r2SCAN gives Y₂O₂Te (P-3m1, No. 164) a harmonic average of the effective mass of holes over crystal directions of 0.390 mₑ.

r2SCAN gives Pb2Zn2Se3Te (C2) (remark: doubtful) a harmonic average of the effective mass of holes over crystal directions of 0.594 mₑ.

HLE17 gives Al4NP2As (Pmm2) (remark: doubtful) a harmonic average of the effective mass of holes over crystal directions of 0.460 mₑ.

BEEF-vdW predicts that Y₂AlGaO₄S₂ (I4mm, No. 107) (remark: doubtful) has a harmonic average of the effective mass of holes over crystal directions of 0.826 mₑ.

r2SCAN predicts that CsAlBiH (P3m1, No. 156) (remark: doubtful) has a harmonic average of the effective mass of holes over crystal directions of 0.137 mₑ.

r2SCAN predicts that SrAg₂Se₂ (R-3m, No. 166) has a harmonic average of the effective mass of holes over crystal directions of 0.190 mₑ and a total energy with respect to the P-3m1 structure of 69.53 meV atom⁻¹.

v2-sregTM gives Ge₅SSe₃Te (R3m, No. 160) (remark: doubtful: the gap is so narrow that the bands may be inverted) a harmonic average of the effective mass of holes over crystal directions of 0.399 mₑ.

r2SCAN predicts that InBiSb2O6 (Pc) (remark: doubtful) has a harmonic average of the effective mass of holes over crystal directions of 3.061 mₑ.